Simulation summary

| formula | case | method | remark | initial-state O 1s binding-energy shift (relative to its element's mean in the defect-free film) [eV] | initial-state O 1s binding-energy shift (relative to the same atom without the defect) [eV] |
|---|---|---|---|---|---|
| a-InGaZnO (In:Ga:Zn = 1:1:2) | O atom (bonded to 1 In, 1 Ga and 2 Zn; 2.68 Å from the defect) at an O vacancy (charge 0; the missing O was bonded to 2 In and 2 Zn; nearest metals Zn at 1.7 Å, In at 2.0 Å, In at 2.1 Å, Zn at 2.4 Å and In at 3.2 Å) | r²SCAN | not checked against measurements; a learned potential made the glass; with the core hole its sign may differ | 0.52 | 0.16 |
| amorphous InGaZnO4 (cooled at 3 K/ps) | O atom (bonded to 1 In, 1 Ga and 2 Zn; 3.11 Å from the defect) at an O vacancy holding one H (charge +1; as H on metal; the missing O was bonded to 1 In, 1 Ga and 2 Zn; nearest metals Ga at 1.9 Å, Zn at 2.1 Å, Zn at 2.5 Å, In at 2.6 Å and Ga at 3.5 Å) | r²SCAN | not checked against measurements; a learned potential made the glass; without the cell's charged background, about 0.2 eV higher per unit of positive charge; with the core hole its sign may differ | 0.00 | 0.03 |
| a-InGaZnO (In:Ga:Zn = 2:1:1) | O atom (bonded to 1 Ga and 2 Zn; to 1 In, 1 Ga and 2 Zn without the defect; 1.77 Å from the defect) at interstitial H (charge +1; as a hydroxyl; nearest metals Zn at 2.3 Å, Zn at 2.3 Å, In at 2.6 Å, Ga at 2.8 Å and In at 3.0 Å) | r²SCAN | not checked against measurements; a learned potential made the glass; without the cell's charged background, about 0.2 eV higher per unit of positive charge; with the core hole its sign may differ | 0.12 | 0.06 |
| a-Ga₂O₃ | O atom (bonded to 3 Ga; 3.81 Å from the defect) (the higher in shift of 2 such) at interstitial H (charge +1; as a hydroxyl; nearest metals Ga at 2.3 Å, Ga at 2.4 Å, Ga at 2.5 Å, Ga at 2.7 Å and Ga at 3.1 Å) | r²SCAN | not checked against measurements; a learned potential made the glass; without the cell's charged background, about 0.2 eV higher per unit of positive charge; with the core hole its sign may differ | 0.04 | 0.09 |
| amorphous In-Ga-Zn oxide (In:Ga:Zn = 1:3:6) | O atom (bonded to 1 In, 1 Ga and 2 Zn; 3.15 Å from the defect) at interstitial H (charge +1; as a hydroxyl; nearest metals Zn at 2.4 Å, Zn at 2.5 Å, Zn at 2.6 Å, Zn at 2.8 Å and Zn at 2.9 Å) | r²SCAN | not checked against measurements; a learned potential made the glass; includes a lasting rearrangement of the glass; without the cell's charged background, about 0.2 eV higher per unit of positive charge; with the core hole its sign may differ | 0.05 | -0.06 |
| amorphous In-Ga-Zn oxide (In:Ga:Zn = 3:1:2) | O atom (bonded to 3 In and 1 Zn; 3.77 Å from the defect) at interstitial H (charge -1; as H on metal; nearest metals Ga at 1.8 Å, In at 1.8 Å, Zn at 2.9 Å, In at 3.0 Å and In at 3.3 Å) | r²SCAN | not checked against measurements; a learned potential made the glass; usually not the lowest form at this charge; without the cell's charged background, about 0.2 eV higher per unit of positive charge; with the core hole its sign may differ | 0.44 | 0.02 |
| a-InGaZnO (In:Ga:Zn = 10:1:1) | O atom (bonded to 3 In and 1 Ga; 2.92 Å from the defect) at an O vacancy holding one H (charge +1; as H on metal; the missing O was bonded to 4 In; nearest metals In at 2.0 Å, In at 2.3 Å, In at 2.6 Å, In at 2.7 Å and Ga at 3.4 Å) | r²SCAN | not checked against measurements; a learned potential made the glass; without the cell's charged background, about 0.2 eV higher per unit of positive charge; with the core hole its sign may differ | 0.26 | 0.21 |
| amorphous In-Ga-Zn oxide (In:Ga:Zn = 2:1:2) | O atom (bonded to 2 In and 1 Zn; 3.45 Å from the defect) at an O vacancy (charge 0; the missing O was bonded to 2 In and 2 Zn; nearest metals Zn at 1.8 Å, In at 1.9 Å, Zn at 2.2 Å, In at 2.5 Å and In at 2.9 Å) | r²SCAN | not checked against measurements; a learned potential made the glass; it may ionize in a larger cell; with the core hole its sign may differ | -0.36 | -0.18 |
| a-InGaZnO (In:Ga:Zn = 5:1:6) | O atom (bonded to 1 In, 1 Ga and 1 Zn; 3.51 Å from the defect) at an O vacancy holding one H (charge +1; as H on metal; the missing O was bonded to 1 In, 1 Ga and 1 Zn; nearest metals Ga at 1.8 Å, In at 2.0 Å, Zn at 2.8 Å, In at 3.4 Å and Zn at 3.7 Å) | r²SCAN | not checked against measurements; a learned potential made the glass; without the cell's charged background, about 0.2 eV higher per unit of positive charge; with the core hole its sign may differ | -0.20 | -0.01 |
| Ga-Zn-O in the amorphous phase (Ga:Zn at. ratio 5:1) | O atom (bonded to 3 Ga; to 2 Ga without the defect; 3.97 Å from the defect) at interstitial H (charge +1; as a hydroxyl; nearest metals Ga at 2.4 Å, Ga at 2.6 Å, Ga at 2.6 Å, Ga at 2.8 Å and Ga at 3.4 Å) | r²SCAN | not checked against measurements; a learned potential made the glass; includes a lasting rearrangement of the glass; without the cell's charged background, about 0.2 eV higher per unit of positive charge; with the core hole its sign may differ | 0.56 | 1.63 |
| In-Ga-O in the amorphous phase (In:Ga at. ratio 1:2) | O atom (bonded to 2 In and 1 Ga; 3.94 Å from the defect) at interstitial H (charge +1; as a hydroxyl; nearest metals Ga at 2.4 Å, In at 2.5 Å, Ga at 2.6 Å, In at 2.7 Å and Ga at 2.8 Å) | r²SCAN | not checked against measurements; a learned potential made the glass; without the cell's charged background, about 0.2 eV higher per unit of positive charge; with the core hole its sign may differ | -0.10 | 0.08 |
| a-InGaZnO (In:Ga:Zn = 3:2:1) | O atom (bonded to 1 In and 2 Ga; to 2 In and 2 Ga without the defect; 1.86 Å from the defect) at interstitial H (charge +1; as a hydroxyl; nearest metals Zn at 2.4 Å, Ga at 2.5 Å, In at 2.6 Å, In at 2.9 Å and Ga at 3.0 Å) | r²SCAN | not checked against measurements; a learned potential made the glass; without the cell's charged background, about 0.2 eV higher per unit of positive charge; with the core hole its sign may differ | 0.67 | 0.24 |
| a-InGaZnO (In:Ga:Zn = 1:3:2) | O atom (bonded to 3 Ga; to 1 In and 2 Ga without the defect; 3.38 Å from the defect) at interstitial H (charge -1; as a hydroxyl; nearest metals Zn at 2.4 Å, In at 2.7 Å, In at 2.8 Å, Ga at 2.8 Å and Ga at 3.0 Å) | r²SCAN | not checked against measurements; a learned potential made the glass; it may ionize in a larger cell; metals trap two of the electrons, and in HSE06 such forms are almost never as stable as charge +1; without the cell's charged background, about 0.2 eV higher per unit of positive charge; with the core hole its sign may differ | -0.23 | -0.23 |
| Ga-Zn-O in the amorphous phase (Ga:Zn at. ratio 1:5) | O atom (bonded to 4 Zn; 3.17 Å from the defect) at interstitial H (charge -1; as H on metal; nearest metals Zn at 1.6 Å, Zn at 2.7 Å, Zn at 2.8 Å, Zn at 3.0 Å and Zn at 3.2 Å) | r²SCAN | not checked against measurements; a learned potential made the glass; usually not the lowest form at this charge; includes a lasting rearrangement of the glass; without the cell's charged background, about 0.2 eV higher per unit of positive charge; with the core hole its sign may differ | -0.35 | -0.33 |
| a-InGaZnO (In:Ga:Zn = 4:2:3) | O atom (bonded to 3 In and 1 Ga; 2.78 Å from the defect) at an O vacancy holding two H (charge +2; as one H on metal and a hydroxyl; the missing O was bonded to 3 In and 1 Zn; nearest metals In at 2.0 Å, Zn at 2.1 Å, In at 2.3 Å, In at 2.7 Å and Ga at 3.1 Å) | r²SCAN | not checked against measurements; a learned potential made the glass; without the cell's charged background, about 0.2 eV higher per unit of positive charge; with the core hole its sign may differ | 0.19 | 0.07 |
| amorphous In-Ga-Zn oxide (In:Ga:Zn = 1:1:4) | O atom (bonded to 1 In and 3 Zn; 2.84 Å from the defect) at an O vacancy (charge +2; the missing O was bonded to 2 In and 2 Zn; nearest metals Zn at 2.4 Å, In at 2.4 Å, In at 2.4 Å, Zn at 2.9 Å and Zn at 3.4 Å) | r²SCAN | not checked against measurements; a learned potential made the glass; without the cell's charged background, about 0.2 eV higher per unit of positive charge; with the core hole its sign may differ | 0.46 | 0.48 |
| amorphous Ga-Zn oxide (Ga:Zn = 1:1) | O atom (bonded to 2 Ga and 2 Zn; 2.83 Å from the defect) at an O vacancy (charge 0; the missing O was bonded to 1 Ga and 3 Zn; nearest metals Ga at 1.6 Å, Zn at 1.8 Å, Zn at 2.5 Å, Zn at 2.7 Å and Ga at 3.6 Å) | r²SCAN | not checked against measurements; a learned potential made the glass; with the core hole its sign may differ | -0.22 | -0.13 |
| a-InGaZnO (In:Ga:Zn = 2:3:1) | O atom (bonded to 1 In and 2 Ga; 2.82 Å from the defect) at interstitial H (charge +1; as a hydroxyl; nearest metals In at 2.7 Å, In at 2.8 Å, In at 2.9 Å, In at 2.9 Å and In at 3.0 Å) | r²SCAN | not checked against measurements; a learned potential made the glass; without the cell's charged background, about 0.2 eV higher per unit of positive charge; with the core hole its sign may differ | 0.24 | 0.06 |
| In-Ga-O in the amorphous phase (In:Ga at. ratio 1:1) | O atom (bonded to 1 In and 2 Ga; 3.42 Å from the defect) at an O vacancy (charge 0; the missing O was bonded to 4 In; nearest metals In at 1.7 Å, In at 2.1 Å, In at 2.5 Å, In at 2.6 Å and Ga at 3.8 Å) | r²SCAN | not checked against measurements; a learned potential made the glass; includes a lasting rearrangement of the glass; with the core hole its sign may differ | 0.05 | -0.34 |
| amorphous In-Zn oxide (In:Zn = 1:1) | O atom (bonded to 2 In and 2 Zn; 3.47 Å from the defect) at interstitial H (charge +1; as a hydroxyl; nearest metals Zn at 2.4 Å, In at 2.5 Å, Zn at 2.6 Å, In at 2.7 Å and Zn at 2.7 Å) | r²SCAN | not checked against measurements; a learned potential made the glass; includes a lasting rearrangement of the glass; without the cell's charged background, about 0.2 eV higher per unit of positive charge; with the core hole its sign may differ | -0.15 | 0.06 |
| In-Ga-O in the amorphous phase (In:Ga at. ratio 3:1) | O atom (bonded to 4 In; 3.42 Å from the defect) at an O vacancy (charge +2; the missing O was bonded to 3 In and 1 Ga; nearest metals In at 2.4 Å, In at 2.4 Å, In at 2.7 Å, Ga at 3.0 Å and Ga at 3.5 Å) | r²SCAN | not checked against measurements; a learned potential made the glass; includes a lasting rearrangement of the glass; without the cell's charged background, about 0.2 eV higher per unit of positive charge; with the core hole its sign may differ | 0.05 | 0.25 |
| a-InGaZnO (In:Ga:Zn = 5:1:3) | O atom (neighbours Ga at 1.94 Å (which has 5 O), In at 2.07 Å (5 O), In at 2.09 Å (5 O); 2.44 Å from the defect) at interstitial H (charge -1; as H on metal; nearest metals In at 1.8 Å, In at 2.3 Å, In at 2.4 Å, Zn at 2.7 Å and In at 3.4 Å) | r²SCAN | not checked against measurements; a learned potential made the glass; usually not the lowest form at this charge; includes a lasting rearrangement of the glass; without the cell's charged background, about 0.2 eV higher per unit of positive charge; with the core hole its sign may differ | -0.78 | -0.63 |
| amorphous In-Ga oxide (In:Ga = 1:5) | O atom (bonded to 3 In and 1 Ga; 3.05 Å from the defect) at interstitial H (charge -1; as H on metal; nearest metals Ga at 1.6 Å, In at 2.5 Å, Ga at 3.0 Å, Ga at 3.2 Å and Ga at 3.5 Å) | r²SCAN | not checked against measurements; a learned potential made the glass; usually not the lowest form at this charge; without the cell's charged background, about 0.2 eV higher per unit of positive charge; with the core hole its sign may differ | -0.15 | -0.05 |
| In-Zn-O in the amorphous phase (In:Zn at. ratio 1:2) | O atom (bonded to 4 In; 3.50 Å from the defect) at interstitial H (charge -1; as a hydroxyl; nearest metals Zn at 2.4 Å, In at 2.4 Å, In at 2.8 Å, Zn at 3.0 Å and In at 3.0 Å) | r²SCAN | not checked against measurements; a learned potential made the glass; it may ionize in a larger cell; metals trap two of the electrons, and in HSE06 such forms are almost never as stable as charge +1; without the cell's charged background, about 0.2 eV higher per unit of positive charge; with the core hole its sign may differ | 0.34 | -0.09 |
| amorphous In-Ga-Zn oxide (In:Ga:Zn = 1:2:1) | O atom (bonded to 2 Ga and 1 Zn; 3.81 Å from the defect) at an O vacancy holding two H (charge 0; as two H on metals; the missing O was bonded to 3 In; nearest metals In at 2.1 Å, In at 2.1 Å, In at 2.1 Å, Ga at 3.2 Å and Zn at 3.7 Å) | r²SCAN | not checked against measurements; a learned potential made the glass; with the core hole its sign may differ | 0.26 | -0.08 |
| In-Zn-O in the amorphous phase (In:Zn at. ratio 5:1) | O atom (bonded to 3 In; 2.32 Å from the defect) at an O vacancy (charge +2; the missing O was bonded to 4 In; nearest metals In at 2.1 Å, In at 2.2 Å, In at 2.4 Å, In at 2.8 Å and In at 3.6 Å) | r²SCAN | not checked against measurements; a learned potential made the glass; without the cell's charged background, about 0.2 eV higher per unit of positive charge; with the core hole its sign may differ | 0.02 | -0.02 |
| a-InGaZnO (In:Ga:Zn = 4:1:1) | O atom (bonded to 2 In and 1 Zn; to 3 In and 1 Zn without the defect; 2.65 Å from the defect) at an O vacancy (charge +2; the missing O was bonded to 3 In and 1 Zn; nearest metals In at 2.4 Å, In at 2.6 Å, Zn at 2.6 Å, In at 2.7 Å and In at 3.3 Å) | r²SCAN | not checked against measurements; a learned potential made the glass; without the cell's charged background, about 0.2 eV higher per unit of positive charge; with the core hole its sign may differ | 0.01 | -0.42 |
| a-InGaZnO (In:Ga:Zn = 1:4:1) | O atom (bonded to 3 Ga; 3.21 Å from the defect) at interstitial H (charge -1; as H on metal; nearest metals Ga at 1.6 Å, Ga at 2.2 Å, Ga at 3.2 Å, Ga at 3.3 Å and In at 3.4 Å) | r²SCAN | not checked against measurements; a learned potential made the glass; usually not the lowest form at this charge; includes a lasting rearrangement of the glass; without the cell's charged background, about 0.2 eV higher per unit of positive charge; with the core hole its sign may differ | 0.49 | 0.03 |
| In-Zn-O in the amorphous phase (In:Zn at. ratio 1:3) | O atom (bonded to 1 In and 3 Zn; 3.43 Å from the defect) at an O vacancy (charge 0; the missing O was bonded to 3 In and 1 Zn; nearest metals In at 2.0 Å, In at 2.0 Å, In at 2.7 Å, Zn at 2.7 Å and Zn at 2.9 Å) | r²SCAN | not checked against measurements; a learned potential made the glass; it may ionize in a larger cell; with the core hole its sign may differ | 0.07 | -0.07 |